Calculated properties

SnB2ZrS3O3 (space group P1) by hybrid DFT (HSE06) -> bulk modulus K 39 GPa
CoPt2Ni (space group C2/m) by hybrid DFT (HSE06) -> computed E_gap 0.00 eV
Ir2BaBAs (space group I4mm) by DFT-PBEsol -> D(E) averaged from about 0.2 eV below to about 0.2 eV above EF 0.275 states/eV per atom, isotropic shear modulus μ (Hill approximation) 62.60 GPa, E_VRH 155.9 GPa, c11 243.6 GPa, c12 99.93 GPa, c13 51.58 GPa
TlHBr (space group Immm) by PET-OMat-S (machine-learned potential) (remark: without LO-TO splitting) -> highest-frequency Γ mode without LO–TO splitting 4283 cm-1